Calculated properties

With HISS, we obtain for AmS₂ (americium sulfide) in No. 11 (remark: not the ground state) a theoretical band gap E_g of 0.00 eV.